Computed values

With DD-PBE0, we obtain for hydrogen interstitial (H_i) in amorphous In-Zn oxide with In:Zn = 1:2 (number of atoms: 156, sample index: 4, Fermi level: CBM, reference: ½H2) (remark: a learned potential made the glass; the activation energy is too high, to judge by measurements) a formation energy of the most stable site plus percolation barrier for migration, charge +1 of 0.25 eV. Calculations on interstitial H in amorphous In-Ga oxide (In:Ga = 1:1) (mean over samples, Fermi level at the conduction band minimum, against ½H2) with DFT-HSE06 (remark: a learned potential made the glass; the activation energy is too high, to judge by measurements) yield a formation energy of the most stable site plus percolation barrier for migration, charge +1 of 0.31 eV. With DFT-HSE06, we obtain for interstitial hydrogen in amorphous indium gallium zinc oxide (In:Ga:Zn = 10:1:1) (number of atoms: 177, sample index: 1, Fermi level: CBM, reference: ½H2) (remark: a learned potential made the glass; the activation energy is too high, to judge by measurements) a formation energy of the most stable site plus percolation barrier for migration, charge +1 of -0.19 eV. With DFT-HSE06, we obtain for interstitial hydrogen in amorphous indium tin zinc oxide (In:Sn:Zn = 3:1:2) (mean over samples, EF = E_CBM, vs. ½H2) (remark: a learned potential made the glass; the activation energy is too high, to judge by measurements on In-Ga-Zn oxides) a formation energy of the most stable site plus percolation barrier for migration, charge +1 of -0.15 eV. Calculations on interstitial hydrogen in amorphous indium tin zinc oxide (In:Sn:Zn = 4:1:1) (number of atoms: 150, sample index: 6, Fermi level: CBM, reference: ½H2) with DFT-r2SCAN (remark: a learned potential made the glass; the activation energy is too high, to judge by measurements on In-Ga-Zn oxides) yield a formation energy of the most stable site plus percolation barrier for migration, charge +1 of -0.27 eV. With DFT-r2SCAN, we obtain for interstitial H in a-InGaZnO4 cooled at a rate of 3 K ps⁻¹ (number of atoms: 168, sample index: 1, Fermi level: CBM, reference: ½H2) (remark: a learned potential made the glass; the activation energy is too high, to judge by measurements; corrected for the glass's own relaxation) a formation energy of the most stable site plus percolation barrier for migration, charge +1 of 0.10 eV. With DFT-HSE06, we obtain for interstitial H in amorphous In-W oxide (In:W = 5:1) (165-atom sample no. 2, Fermi level at the conduction band minimum, against ½H2) (remark: a learned potential made the glass; the activation energy is too high, to judge by measurements on In-Ga-Zn oxides) a formation energy of the most stable site plus percolation barrier for migration, charge +1 of 0.64 eV. Calculations on interstitial hydrogen in amorphous indium gallium zinc oxide (In:Ga:Zn = 2:1:2) (number of atoms: 161, sample index: 6, Fermi level: CBM, reference: ½H2) with DD-PBE0 (remark: a learned potential made the glass; the activation energy is too high, to judge by measurements) yield a formation energy of the most stable site plus percolation barrier for migration, charge +1 of 0.52 eV. Calculations on interstitial hydrogen in amorphous indium gallium zinc oxide (In:Ga:Zn = 2:1:3) (number of atoms: 162, sample index: 1, Fermi level: CBM, reference: ½H2) with HSE06 (relaxed in HSE06) (remark: a learned potential made the glass; the activation energy is too high, to judge by measurements) yield a formation energy of the most stable site plus percolation barrier for migration, charge +1 of -0.01 eV. Calculations on interstitial H in amorphous In-Si-Zn oxide (In:Si:Zn = 3:1:2) (145-atom sample no. 4, Fermi level at the conduction band minimum, against ½H2) with HSE06 (relaxed in HSE06) (remark: a learned potential made the glass; the activation energy is too high, to judge by measurements on In-Ga-Zn oxides) yield a formation energy of the most stable site plus percolation barrier for migration, charge +1 of 0.28 eV. Calculations on interstitial H in amorphous In-Si oxide (In:Si = 14:1) (152-atom sample no. 2, Fermi level at the conduction band minimum, against ½H2) with HSE06 (relaxed in HSE06) (remark: a learned potential made the glass; the activation energy is too high, to judge by measurements on In-Ga-Zn oxides) yield a formation energy of the most stable site plus percolation barrier for migration, charge +1 of -0.16 eV. With DFT-HSE06, we obtain for hydrogen interstitial (H_i) in amorphous In-Zn oxide with In:Zn = 1:3 (mean over samples, EF = E_CBM, vs. ½H2) (remark: a learned potential made the glass; the activation energy is too high, to judge by measurements) a formation energy of the most stable site plus percolation barrier for migration, charge +1 of 0.02 eV.